{"formula": "Cu2WS4(001)/NdScO3(100) junction", "xc": "r2SCAN+rVV10", "work of separation (WoS) [J m-2]": 0.38, "shortest distance across the interface [Å]": 2.87, "interface dipole potential [eV]": -0.13}